DFT results

amorphous indium gallium zinc oxide with an atomic ratio of In:Ga:Zn = 3:2:1, O atom (bonded to 1 Ga and 2 Zn at 1.84 to 1.97 Å), pristine, quenched model 8 by r2SCAN with semicore states (remark: such values missed their lab check; a learned potential made the glass) => ¹⁷O quadrupolar coupling constant C_Q -4.39 MHz
Si(OSiH3)(CH3)2–OSiH3 + H2PO4⁻(aq) (Si–O cleavage, low-k SiCOH cluster model), microsolvated by 3 extra waters, 1 mol/L etchant, associative route by ωB97M-V/SMD//B3LYP-D4 (remark: this method missed its lab check; the change with temperature is unreliable) => Gibbs free energy barrier at 80 °C (largest rise from the reactants or any preceding minimum) 98.0 kJ mol⁻¹, log10 of the Eyring rate constant per bond (s⁻¹) at 80 °C and 1 M etchant -1.6, Gibbs free energy barrier at 160 °C (largest rise from the reactants or any preceding minimum) 114.5 kJ mol⁻¹, log10 of the Eyring rate constant per bond (s⁻¹) at 160 °C and 1 M etchant -0.8
Ga2O3 in the amorphous phase, O atom (neighbours Ga at 1.76 Å (which has 4 O), Ga at 1.90 Å (4 O), Ga at 2.05 Å (6 O); 3.6 Å from the defect) at an O vacancy with one H 2.3 Å away (charge -1; as H on metal; the missing O was bonded to 3 Ga; the metals nearest to the vacant site are Ga at 1.0 Å, Ga at 1.7 Å, Ga at 3.0 Å, Ga at 3.5 Å and Ga at 3.6 Å) by HSE06 on r2SCAN geometries (remark: such values missed their lab check; a learned potential made the glass; metals trap two of the electrons; includes a lasting rearrangement of the glass) => ¹⁷O quadrupolar coupling constant C_Q 5.86 MHz, quadrupolar asymmetry parameter ηQ 0.65
bare Si(100), with buckled dimers (p(2×2)), one impact of a neutral 25 eV C atom, incident along the normal, on a line that passes 1.79 Å from Si at the top and 0.84 Å from Si 1.4 Å below the top, slab at 0 K, depths below the host's highest atom, negative above it by r2SCAN molecular dynamics (remark: one trajectory, not a mean) => ΔE_pot(t = 18.4 fs) 7.52 eV, ΔE_pot(t = 19 fs) 7.54 eV, ΔE_pot(t = 39.3 fs) 5.25 eV, ΔE_pot(t = 71.4 fs) 10.11 eV, ΔE_pot(t = 163.8 fs) 15.18 eV, ΔE_pot(t = 286.3 fs) 11.89 eV
α-Al2O3 (R-3c), Mg on Al's site next to N on O's site, charge +2, atom: Mg with 5 O at 1.87 to 2.13 Å and 1 N at 2.13 Å, part of the defect by r2SCAN ΔSCF (remark: such values missed their lab check, which had only other elements; the frozen core may make Mg's shifts 10 to 20% too large) => Mg 2p core-level shift with respect to Mg_Al in the -1 charge state 1.80 eV, initial-state contribution to the Mg 2p core-level shift relative to substitutional Mg on the Al site in charge state -1 1.83 eV, Mg 2p XPS shift due to final-state effects (referenced to magnesium substituting for aluminum in the -1 charge state) -0.03 eV
hexagonal La2O3 (P-3m1), Fe on La's site, net spin 7 μB at charge +2 and 6 μB at charge +1 by DFT-r2SCAN (remark: the spin is unsure; from an extrapolated curve; such values missed their lab check) => E_rel (q = +2, from the q = +1 geometry) 0.71 eV
CH3CH(CH3)OH* → CH3C(CH3)OH* + H* on Ru(0001) with 1.9 nm⁻² of preadsorbed 1,3-cyclohexadiene, 1.59 nm² cell, chd: 1,3-cyclohexadiene by RPBE//rev-vdW-DF2 (remark: the reactant is unbound in this method, so this means little) => transition-state energy relative to the adsorbed reactant 1.18 eV
reaction Al(CH3CH(CH2)CH3)3* → Al(CH3CH(CH2)CH3)2* + CH3CH(CH2)CH3* on Al/Ni-terminated NiAl(110) precovered with 1.8 dmap per nm², 1.64 nm² cell, dmap: 1-dimethylamino-2-propoxide by rev-vdW-DF2 (remark: this method missed its lab check on clean surfaces' barriers; the layer rearranges into a higher form than its reference, and a lower one may exist; the search may have missed a lower arrangement of the layer; it binds differently on the clean surface) => ETS(covered) − ETS(clean), both relative to the gas phase 1.11 eV
NH-terminated TiN(111) (1 ML of NH on the sites of the next N layer), surface N atom (bonded to 2 H and 3 Ti; donating an H bond to Cl, donating an H bond to N; 0.2 Å above the adsorbate-free surface's top heavy atom) beside intact adsorbed AlMe2Cl, areal coverage of 1.08 per square nanometer by r2SCAN+rVV10 (remark: an idealized termination; a bond of the surface opens) => smallest bonded N–H distance 1.02 Å, maximum N–H bond length 1.03 Å, smallest bonded N–Ti distance 2.12 Å, maximum N–Ti bond length 2.26 Å, H···A contact length of the donated hydrogen bond (A = Cl) 2.36 Å, H···A contact length of the donated hydrogen bond (A = N) 2.27 Å
hafnium orthosilicate (I4_1/amd), W substitutional on Si, at the chemical-potential limit giving the lowest formation energy, Δμ(W) = -0.04 eV, Δμ(Si) = -3.03 eV (elemental references) by r2SCAN with HSE06 band edges (remark: an unsure finite-size correction; not checked against measurements) => formation energy in the -4 charge state with the Fermi level at the valence band maximum 27.10 eV
low quartz (silicon dioxide), Ir substitutional on Si, charge -1, spin 1, about C2 symmetry, nucleus: O with 1 Si at 1.60 Å and 1 Ir at 1.95 Å, 1.95 Å from the atom with the most spin, mean of 2 alike by r2SCAN on HSE06 geometries (remark: in a test radical the isotropic part was over 25% off the all-electron value) => ¹⁷O A_iso -9.98 MHz, ¹⁷O dipolar hyperfine coupling T (A∥ = a_iso + 2T) -11.3 MHz
galena (PbS) (Fm-3m), interstitial Cr, in the growth that favours it most, with chemical potentials relative to the elements of -0.69 eV for Cr by r2SCAN+rVV10 with HSE06 band edges (remark: a lower state may be missing; not checked against measurements) => formation energy in the +3 charge state with the Fermi level at the valence band maximum 0.94 eV, formation energy in the +2 charge state with the Fermi level at the valence band maximum 1.00 eV, formation energy in the +1 charge state with the Fermi level at the valence band maximum 1.32 eV, midgap formation energy 1.73 eV
OH-terminated amorphous HfO2 (6.7 OH nm⁻²), F atom (bonded to Si, and to Hf of the surface) of intact adsorbed SiF2, areal coverage of 0.84 per square nanometer by r2SCAN+rVV10 (remark: one small patch, and a learned potential made the glass) => length of the F–Si bond 1.72 Å, F–Hf bond length to the surface 2.45 Å, perpendicular height above the outermost heavy atom of the adsorbate-free substrate 0.7 Å
a single Mn adatom on Al(111) under 1.5% of biaxial tension by r2SCAN+rVV10 => adatom–Al bond length (shortest) at the most stable site 2.62 Å, Δz from the clean surface's topmost atom, at the most stable binding site 1.99 Å, Bader charge at the most stable site -0.12 e, absolute Hirshfeld spin moment of the adatom at its most stable site 4.72 μ_B, E_hcp − E_fcc -0.035 eV
bare cubic TaN(100), distorted, C atom (in C12H30N4W; bonded to 3 H and C; one of 6 alike) of reacted W(NtBu)2(NMe2)2 (split into C10H24N3W (on N and Ta) and C2H6N (on Ta)), coverage 0.65 per nm² by r2SCAN ΔSCF on r2SCAN+rVV10 geometries (remark: its lab check passed, but had no case like this; the thin slab distorts; the surface is metastable, as it has a lower form; the slab is probably too thin, so it may be 0.4 eV off; other products may be lower; the hole is probably overscreened in this small cell) => C 1s core-level binding energy (CLBE, Fermi-level reference, aligned to one measured peak) 285.49 eV
Si/Ti-terminated Ti5Si3(0001) with one Si atom 2.6 Å below the surface replaced by Rh by RPBE on rescaled rev-vdW-DF2 geometries (remark: the same calculation in rev-vdW-DF2 missed its lab check on pure metals) => substitutional energy of Rh at the Si site (μ_Rh and μ_Si from the pure solids) 0.72 eV, energy change on moving the impurity to this site from an equivalent site 5.1 Å below the surface -0.35 eV